Calculated properties

hybrid DFT (HSE06) run on Hf1 O8 Si1 Ti2 (space group Pmmn), using the HfSn₂SiO₈ cell parameters finished: absorption edge at α = 10 μm⁻¹ = 4.021 eV, power reflection coefficient at 589 nm = 15.70 %, optical constant n at 589 nm = 2.312, k (589 nm) = 0.000, optical constant n at 193 nm = 2.179, k (193 nm) = 0.894
SCAN run on AgMnTe2 (space group R3m) (remark: not the ground state) finished: net spin moment = 1.0 μ_B/atom